ScRhIn5 (space group P4/mmm) by HSE06 => calculated band gap 0.0 eV
Mo2Co3Ni (space group P-6m2) by r²SCAN-L => magnetic moment 0.7 μB per atom
Zr5Sn3O16 (space group P1) by PBEsol => shear modulus (Hill average) 95.95 GPa, Young's modulus (Hill average) 250.2 GPa, highest zone-centre vibration of the computed cell 747.7 cm⁻¹, energy of mixing from ZrO2 and SnO2 in the Pbca structure 14.38 meV/atom, Poisson's ratio (Hill average) 0.304, longitudinal speed of sound in a polycrystal 7.157 km/s
Fe2CrCSn (space group P4/mmm) by r2SCAN => formation energy 0.1 eV per atom